| Crystal | System | Method | Remark | net growth per cycle (GPC) of Si at 100 °C [atoms/nm²] | net growth per cycle (GPC) of Ti at 100 °C [atoms/nm²] | net growth per cycle (GPC) of Si at 200 °C [atoms/nm²] | net growth per cycle (GPC) of Ti at 200 °C [atoms/nm²] |
|---|---|---|---|---|---|---|---|
| TiCl4/purge/SiH4/purge sequence for thermal ALD of TiSi2 on Si-terminated C49-TiSi2(021) (cell with a < c < b) | doses: 10 Pa for 2 s then 100 Pa for 10 s, with 5 s purges | a mean-field microkinetic model on RPBE//rev-vdW-DF2 (worse than guessing on published processes) | this model missed its lab check; some by-products' volatility is assumed; no growth of TiSi2; that may be false, as this functional puts deposition too far uphill | 0.00 | 0.00 | 0.00 | 0.00 |